First-principles data

ZnAs2 (I41/amd, no. 141); r2SCAN+rVV10; theoretical density: 5.31 g/cc; atomisation energy per atom: 2.72 eV atom⁻¹; density of states at the Fermi level: 0.25 per eV per atom [measured: ZnAs2 (monoclinic, P21/c): density = 4.94 g/cm³]
LuIrO4 (Pnnm, no. 58); HSE06; largest atomic magnetic moment: 0.83 Bohr magnetons; volume magnetization μ0M: 0.00 T; magnetic energy difference ΔE = E_other − EFM (lowest-energy other order): -8 meV per magnetic atom
V4Mn3C2 (I4/mmm, no. 139); r2SCAN; theoretical density: 6.35 g/cc; atomisation energy per atom: 5.21 eV atom⁻¹; density of states at the Fermi level: 0.441 per eV per atom
Ga5As4P (I-4m2); r2SCAN+rVV10; magnetic moment per atom: 0.00 μB per atom
TaV3Cr2B4 (I4/m); r2SCAN; shear modulus: 220.4 GPa; Young's modulus: 518 GPa
BiTaO5(0 0 1) surface (Cc, no. 9); r2SCAN (remark: may be polar); surface energy per unit area: 0.81 J m⁻²
FrRb2As (Cmcm, no. 63); r2SCAN; volume per atom: 40.9 Å3/atom
Sr2LaO3 (P63/mmc, no. 194); r2SCAN; theoretical density: 5.79 g/cc; E_compound − E_competing phases: 56 meV per atom; atomisation energy per atom: 5.64 eV atom⁻¹
Ba2Mn5N5 (I4/m, no. 87); r2SCAN; E_form: -0.64 eV atom⁻¹
Y2Mg3P4 (P21/c, no. 14); r2SCAN+rVV10; volume per atom: 21.0 Å3/atom
Cs7LiSi8 (Pa-3, no. 205); HSE06; computed bandgap: 1.99 eV
CeSiC2 (I-42d, no. 122); HSE06; volume per atom: 13.0 Å3/atom
FeF3 (I4/mcm, no. 140); r2SCAN+U; theoretical density: 3.38 g/cc [measured: FeF3 (D0_12, R-3c): density = 3.52 g/cm³]
CsTe3I (P21, no. 4); r2SCAN; volume per atom: 46.5 Å3/atom
Mn3AgAsTe2 (P4/nmm, no. 129); r2SCAN+rVV10; shear modulus: 17 GPa; Young's modulus: 42 GPa
Fe5O8 (P43212, no. 96); HSE06; computed smallest valence-to-conduction band separation at the same k-point: 1.64 eV; theoretical density: 4.70 g/cc; E_compound − E_competing phases: 80 meV per atom